{"compound": "K2MnRh2S6", "space_group": "#12", "method": "r2SCAN meta-GGA", "absolute value of eQV_zz/h at the manganese nucleus [MHz]": 15.1, "Mn NQR frequency ν_NQR (highest line) [MHz]": 4.49, "rhodium electric field gradient (Vzz) [×10²¹ V/m²]": 1.71, "rhodium electric field gradient (EFG) asymmetry parameter": 0.15}
{"compound": "CaZnP14", "space_group": "#62", "method": "r2SCAN meta-GGA", "absolute value of eQV_zz/h at the zinc nucleus [MHz]": 7.91, "Zn NQR frequency ν_NQR (highest line) [MHz]": 2.37}